compound	space group	functional	result
orthorhombic YTeBr	Pmmn	HSE06+D3	lowest optical phonon at the zone centre (negative if imaginary) 47.81 cm⁻¹
Zn2Hf2BiSb	Imma	HSE06	theoretical band gap 0.00 eV